DFT results

Q: What does BEEF-vdW give for Ta4WSe10 (R3m) (remark: doubtful: it includes the strain energy of another functional's geometry)?
A: The ΔE$_{f}$ is -0.69 eV/atom.

Task: estimate the r2SCAN meta-GGA result for TaRuCoCu (Pmmm).
Answer: ΔE$_{f}$ -0.12 eV/atom

Q: What does BEEF-vdW give for CaAgAl$_{4}$Ge$_{2}$ (R$\bar{3}$m, No. 166)?
A: The ΔE$_{f}$ is -0.19 eV/atom.

Task: estimate the optB88-vdW result for Ga$_{2}$AlP$_{2}$As (I4/mmm, No. 139) (remark: doubtful: it includes the strain energy of another functional's geometry).
Answer: ΔE$_{f}$ -0.10 eV/atom